Calculated properties

Sc₄PdAg₃ (110) surface in P4/mmm, d_slab = 7.1 Å by HSE06 hybrid DFT → calculated band gap 0.0 eV
Ag₂Te₃ (010) surface in Immm, d_slab = 13.0 Å by r2SCAN meta-GGA → calculated band gap 0.0 eV
LaY₄P₅ (100) surface in Immm, d_slab = 8.0 Å by EV93 → calculated band gap 0.2 eV
Zr3Au2Zn4, (001) film, about 14 Å thick ({10-11} on the underlying hexagonal axes), with Hg for the outermost Zn by HSE06 hybrid DFT → calculated band gap 0.0 eV
Pd2In3 in P-3m1, (11-20) surface, 4.5 Å film by DFT (PBEsol) → calculated band gap 0.0 eV
TiCr₃Te₈ in R3̄m, two-dimensional (2D) nanosheet, 2-layer slab by DFT-LDA → calculated band gap 0.0 eV
Pt₂Au, slab model of the (0001) surface, slab thickness ca. 14 Å, Miller indices {111} in the underlying cubic lattice, Ni substitution at the outermost Pt positions by DFT-LDA → calculated band gap 0.0 eV
Zr₂TaC₂N (112̄0) surface in P3m1, d_slab = 6.5 Å by HSE06 hybrid DFT → calculated band gap 0.0 eV